At the HSE06+BSE level, CsYO2 (P63/mmc) (at 10 GPa) shows a refractive index at 589 nm including excitonic effects of 2.145. According to HSE06+BSE, PbGeTeO6 (P-6c2) has a refractive index at 589 nm including excitonic effects of 2.175. According to HSE06+BSE, ZnCN2 (R-3m) (+2% uniaxial strain along [1-100]) has a refractive index at 589 nm including excitonic effects of 2.225. According to HSE06+BSE, zinc-blende beryllium telluride (+4.5% shear deformation between [110] and [001]) has a refractive index at 589 nm including excitonic effects of 3.019. Experimentally, unstrained BeTe (F-43m) has a refractive index of 2.65 (at 589 nm). At the HSE06+BSE level, alpha-PbO2-type GeO2 (Pbcn) (-3% biaxial strain in the (010) plane) shows a refractive index at 589 nm including excitonic effects of 1.964. When unstrained GeO2 (amorphous) is measured, the refractive index is 1.606 (fused). According to HSE06+BSE, ordered CaI1.5Br0.5 (P-3m1) has a refractive index at 589 nm including excitonic effects of 2.378. According to HSE06+BSE, ordered Mg0.5Cd0.5S (P-4m2) has a refractive index at 589 nm including excitonic effects of 2.474. At the HSE06+BSE level, MgInGaSiO6 (R3) shows a refractive index at 589 nm including excitonic effects of 1.992. According to HSE06+BSE, Li2SOH2 (Pm) has a refractive index at 589 nm including excitonic effects of 1.958. According to HSE06+BSE, sodium yttrium oxide (NaYO2) (I41/amd) has a refractive index at 589 nm including excitonic effects of 2.024. At the HSE06+BSE level, A-type yttrium(III) oxide (-1% uniaxial deformation along [11-20]) shows a refractive index at 589 nm including excitonic effects of 2.164. As measured, unstrained Y2O3 (Ia-3) has a refractive index of 1.92 (average index). At the G0W0+BSE level, Mg2SnSiN4 (I-4) ((001) biaxial strain, ε_∥ = -4.5%, ε_⊥ = 0) shows a refractive index at 589 nm including excitonic effects of 2.208. At the G0W0+BSE level, BaSnCl4 (P4/mmm) shows a refractive index at 589 nm including excitonic effects of 2.037. According to HSE06+BSE, PbAs2O6 (P-31m) (with the lattice vectors of PbV2O6) has a refractive index at 589 nm including excitonic effects of 2.168. As measured, unstrained PbAs2O6 (P-31m) has a refractive index of 2.2 (average index). According to HSE06+BSE, cubic double perovskite ScPb2TaO6 (at 6 GPa) has a refractive index at 589 nm including excitonic effects of 2.655. As measured, ScPb2TaO6 (perovskite) at ambient pressure has a refractive index of 2.489 (single crystal, at 590 nm, prism critical angle). According to HSE06+BSE, SrLu2HfO6 (R-3) has a refractive index at 589 nm including excitonic effects of 2.050.